Calculated properties

[TASK] Li3Ti3V5Co8Si8 (Pmm2): calculated band gap E_g = 0.91 eV
[r2SCAN meta-GGA] BeAlF5 (Pnma): calculated band gap E_g = 9.19 eV
[HSE06 hybrid DFT] monoclinic Ca2LaYGa2O8 (P21/m): calculated band gap E_g = 5.10 eV
[HSE06 hybrid DFT] orthorhombic ordered In0.5Al0.5As (Pna21): calculated band gap E_g = 1.60 eV
[HSE06 hybrid DFT] NaLa3SiSe3 (I4132): calculated band gap E_g = 0.39 eV
[HSE06 hybrid DFT] Nd4TeSe5 (P21/m) (remark: 4f levels left out): calculated band gap E_g = 0.78 eV
[DD-RSH-CAM with spin-orbit coupling] orthorhombic ordered Pb2Zr0.5Ti0.5O6 (Cmmm): calculated band gap E_g = 2.99 eV
[HSEsol] orthorhombic Ba2BiRhO5 (Cmcm): calculated band gap E_g = 1.02 eV
[r²SCANh] tetragonal Ag15CuP16N32 (I-4): calculated band gap E_g = 2.72 eV
[r2SCAN meta-GGA] tetragonal Ti3Os5Ge2 (P4/mbm): calculated band gap E_g = 0.00 eV
[HSE06 hybrid DFT] α-AlF3 (R-3c): calculated band gap E_g = 10.52 eV [expt.: band gap = 11.0 eV (approximate value)]
[HSE06 hybrid DFT] triclinic NbSeS2 (P-1): calculated band gap E_g = 0.57 eV